Simulation summary

crystal, space group, system, theory, remark, result, lab value
orthorhombic GaHg₂CsSe₄, I222, -, DFT-r2SCAN, -, me* 0.27 m_0, -
hexagonal Al₃Cu₂Sc, P6/mmm, -, DFT-PBEsol, -, B0 110 GPa, -
tetragonal SnPdMg₄, I422, -, DFT-HSE06, -, ΔHf -0.35 eV/atom, -
cubic CuAu₃, Pm3̄m, -, PET-OMat-S (machine-learned potential), without LO-TO splitting, highest optical phonon frequency at Γ 152 1/cm, -
rhombohedral ZnSc₂GeO₆, R3, +3.6% shear strain between [11-20] and [1-100], DFT-r2SCAN, -, lowest Γ-point phonon frequency excluding acoustic modes (imaginary reported as negative) 106.3 1/cm; direction-averaged optical dielectric constant 4.283; directionally averaged long-wavelength refractive index 2.070, -
rhombohedral Al₃GaZn₂O₈, R3̄m, -1.2% biaxial strain in the (0001) plane, DFT-r2SCAN, -, computed VBM–CBM gap 4.40 eV, -
Sc2CdSe4, Fd-3m, -, DFT-r2SCAN, -, lowest Γ-point phonon frequency excluding acoustic modes (imaginary reported as negative) 63.51 1/cm; Tr(κL)/3 at 300 K 5.429 W/mK; mean κ_lat of the monoisotopic crystal at T = 300 K 5.487 W/mK, -
NaLiCdI4, P2/m, -, DFT-HSE06, doubtful: it includes the strain energy of another functional's geometry, mixing enthalpy with respect to Cmmm Na₂CdI₄ and Cmmm Li₂CdI₄ -0.601 meV/atom, -
hexagonal InZr₄MgC₂, P6̄m2, -, OFR2, -, mean density of states in a window of roughly ±0.2 eV centred on EF 0.589 states/eV per atom, -
trigonal GaSnLiF₆, P312, -, DFT-r2SCAN, -, computed lowest direct bandgap 4.532 eV, -
monoclinic TlKS, P2₁/m, -, DFT-PBEsol, -, direction-averaged hole mass mh (harmonic mean) 0.875 m_0; VRH shear modulus G 9.67 GPa; VRH Young's modulus 24.78 GPa; ν_VRH 0.282; longitudinal sound speed in the polycrystalline material 2.526 km s⁻¹, -
orthorhombic InB₄N₃P₂, Imm2, -, MS0, -, computed lowest direct bandgap 1.638 eV, -
YSc2InN4, I4/mmm, -, evGW@r²SCAN, -, computed VBM–CBM gap 2.05 eV, -
tetragonal Cr₇Mo, I4/mmm, "+2% biaxial strain in the (001) plane, other dimensions held", SCAN+rVV10, -, mean density of states in a window of roughly ±0.2 eV centred on EF 0.623 states/eV per atom; strain energy Es 19.09 meV/atom; average in-plane stress (σxx + σyy)/2 (tensile > 0) 12.58 GPa, -
tetragonal In₃BP₄, P4̄m2, -, DFT-r2SCAN, -, ΔHf -0.10 eV/atom, -
orthorhombic BN, Fmm2, +1.8% shear strain between [001] and [010], DD-PBE0, -, computed VBM–CBM gap 5.50 eV, "unstrained BN (hexagonal, P63/mmc): band gap = 5.9 eV"
tetragonal MgSr₂BaO, P4/mmm, -, WC, -, lowest Γ-point phonon frequency excluding acoustic modes (imaginary reported as negative) 52.18 1/cm, -
tetragonal AlIr₂Ti, I4/mmm, -, DFT-HSE06, -, second-order elastic constant C13 174.0 GPa; second-order elastic constant C33 423.1 GPa; second-order elastic constant C44 139.6 GPa; ν_VRH 0.268; longitudinal sound speed in the polycrystalline material 5.769 km s⁻¹; transverse acoustic velocity vT in polycrystalline form 3.248 km s⁻¹, -
monoclinic GaCdLiTe₃, Cm, -, DFT (LDA), doubtful: it includes the strain energy of another functional's geometry, ΔHf -0.49 eV/atom, -
Zn4As2IBr, I-4, +1.6% biaxial strain in the (100) plane, DFT (LDA), -, strain energy Es 2.056 meV/atom; average in-plane stress (σxx + σyy)/2 (tensile > 0) 0.809 GPa, -
triclinic HgAgNaGeSSe₃, P1, +1% biaxial strain in the (010) plane, DFT-HSE06, -, computed VBM–CBM gap 1.18 eV, -
orthorhombic AlCoF₅, Immm, -, DFT-PBEsol, -, net spin moment 0.43 Bohr magnetons per atom, -
rhombohedral Ca₂SbI, R3̄m, -, DFT-HSE06, -, me* 0.39 m_0, -
Mg2HgZnTeS3, Cm, -, DFT-PBEsol, doubtful, static εr 10.7, -
monoclinic In₃Na₂Br₅, C2/m, -, DFT-PBEsol, -, lowest Γ-point phonon frequency excluding acoustic modes (imaginary reported as negative) 33.71 1/cm; direction-averaged optical dielectric constant 5.154; directionally averaged long-wavelength refractive index 2.270, -
tetragonal AuSbAs₂, I4̄2d, -, DFT-HSE06, -, mean density of states in a window of roughly ±0.2 eV centred on EF 0.090 states/eV per atom, -
rhombohedral In₄Cu₂Ni, R3̄m, +1% biaxial strain in the (0001) plane, PET-MAD-S 1.6 (machine-learned potential), -, strain energy Es 1.097 meV/atom; average in-plane stress (σxx + σyy)/2 (tensile > 0) 0.903 GPa, -
AuGeAs2, C2/m, +1.5% biaxial strain in the (010) plane, DFT-PBEsol, -, lowest Γ-point phonon frequency excluding acoustic modes (imaginary reported as negative) 44.61 1/cm, -
MgHfO3, R-3, on the lattice of CdHfO3, HSE06+BSE, -, n at 589 nm including e–h interaction 2.044, -
trigonal Cu₃Ag₂Co₃, P3m1, -, HSE12s, doubtful: the cell isn't fully relaxed, mean density of states in a window of roughly ±0.2 eV centred on EF 0.314 states/eV per atom; spin polarization near the Fermi level -25.76 %; highest spin magnetic moment among all atomic sites 2.412 μB, -
gamma′-Co₃Ti, -, +1.5% biaxial strain in the (001) plane, MACE-MPA-0 (machine-learned potential), without LO-TO splitting, highest optical phonon frequency at Γ 280 1/cm, -
monoclinic Al₂SSe₂, C2/m, -, HSE06+D3(BJ), -, computed VBM–CBM gap 2.83 eV, -